Computed values

Ti replacing Si at the (114)[1-10] STGB in C11b WSi2 (solute coverage of one atom per 0.82 nm²) was studied in r2SCAN meta-GGA (remark: not checked against measurements), where its Rice-Wang ΔW_sep per solute, most favorable free-surface site on either side of the fracture (< 0 embrittling) equals -0.34 eV, its solute-induced change in work of separation, with the solute at its most stable site on either fracture surface equals -0.07 J/m^2 and its solute segregation energy to the free surface of WSi2, substitutional bulk reference, most favourable site on either fracture surface (negative favours segregation) equals -1.82 eV.